Computed values

- amorphous SiO2 between Mo(110) electrodes with 1.8 more O per nm², model's only Mo atom bonded to eight Mo and two O in the electrode in a stack: PBEsol on r2SCAN geometries (remark: atoms' shifts narrowly missed their lab check; one small model of the interface; the stack has a lower, rebuilt form) initial-state Mo 3d core-level shift relative to the average line inside the electrode 0.27 eV